| Compound | System | Theory | Remark | Segregation energy relative to the equivalent site in bulk RuAl (negative if bound), most stable site [eV] |
|---|---|---|---|---|
| O_i at the Σ9(221)[11̄0] STGB in RuAl (CsCl type) | 1.25 at/nm² of solute | r2SCAN | not checked against measurements | -1.29 |